First-principles data

With r2SCAN+rVV10, we obtain for FeHfTe (F-43m) a mean electron effective mass of 0.74 electron masses. Calculations on BaYInTe3 (Imm2) with DFT (PBE) yield a mean electron effective mass of 0.63 electron masses.